DFT results

| compound | symmetry | method | remark | result |
|---|---|---|---|---|
| Co₂Ir | P3̄m1, trigonal | GGA-PBE | not the ground state | magnetic moment per atom 1.1 μB per atom |
| CHf₂N₂Nb | Imm2, orthorhombic | GGA-PBEsol | - | density of states N(E) averaged over approximately EF ± 0.2 eV 0.308 states/eV per atom |